First-principles data

BeP2Sr2 (Cmc21), (150)-oriented surface
functional: r²SCAN
surface energy: 0.7 J/m^2

Br2CdCl2Tl2 (Ama2), (031)-oriented surface
functional: r2SCAN+rVV10
surface energy: 0.3 J/m^2

B6As (R-3m), (02-21) surface
functional: r²SCAN
remark: may be polar
surface energy: 2.7 J/m^2

IrSiY (P213), (221)-oriented surface
functional: r²SCAN
surface energy: 1.8 J/m^2